Simulation summary

Li$_{4}$Sn$_{2}$Si$_{3}$O$_{12}$ in R$\bar{3}$c
functional: evGW0
calculated E$_{gap}$: 7.06 eV

Sc$_{2}$(CN$_{2}$)$_{3}$ in R$\bar{3}$c
functional: r2SCANh
formation enthalpy: -0.87 eV/atom

MnHf$_{3}$S$_{8}$ in R$\bar{3}$m
functional: r2SCAN+rVV10
maximum on-site magnetic moment: 3.07 μB
magnetization: 0.00 T
ferromagnetic stabilization energy relative to the lowest competing magnetic order: -11 meV per magnetic atom

Ta in Im$\bar{3}$m
functional: r2SCAN+rVV10
formation enthalpy: 0.00 eV/atom

Lu$_{2}$MgTe$_{4}$ in Fd$\bar{3}$m
functional: r2SCAN+rVV10
D$_{calc}$: 6.30 g cm⁻³
formation energy ΔE$_{cp}$ relative to the most competing phases: 4 meV atom⁻¹
cohesive energy: 4.40 eV/atom

wolframite-type MgWO$_{4}$ in P2/c
functional: HSE06 (on a learned potential's structures, which DFT didn't relax again where its forces were small, with any size correction from that potential's own relaxations, and in HSE06's lattice)
HSE06 migration barrier of interstitial H along the lowest-energy path: 0.988 eV

TaRuB in Pmma
functional: r²SCAN
elastic shear modulus: 155 GPa
modulus of elasticity in tension: 399 GPa

D019 WIr$_{3}$(0001)
functional: r²SCAN
DFT-r2SCAN H$_{2}$O adsorption energy: -0.96 eV
DFT-r2SCAN NH$_{3}$ adsorption energy: -1.47 eV
adsorption energy of H$_{2}$O relative to that of NH$_{3}$ at the r²SCAN level: 0.517 eV

AgCu$_{7}$In$_{8}$S$_{16}$ in I$\bar{4}$
functional: HSE06
average volume per atom: 21.9 Å^3/atom

TbThNi$_{2}$ in Amm2
functional: r²SCAN
remark: 4f moments left out
magnetic moment per atom: 0.00 Bohr magnetons per atom

La$_{6}$Ir$_{2}$Pt(2$\bar{1}$$\bar{1}$2) in P$\bar{3}$1m
functional: GGA-PBEsol
E$_{surf}$: 0.82 J m⁻²

AcGaN(110) in P4/nmm
functional: r²SCAN
E$_{surf}$: 0.51 J m⁻²

Ti$_{5}$Ga$_{3}$ in P6$_{3}$/mcm
functional: r²SCAN
formation enthalpy: -0.48 eV/atom

Li$_{4}$Ti$_{5}$V$_{3}$O$_{16}$ in Cm
functional: r2SCAN+U
formation enthalpy: -2.90 eV/atom

Ca$_{2}$ScPt$_{7}$As$_{3}$ in I$\bar{4}$m2
functional: r²SCAN
bulk modulus K: 143 GPa

FeCuAl in P4/nmm
functional: r2SCAN+rVV10
bulk modulus K: 145 GPa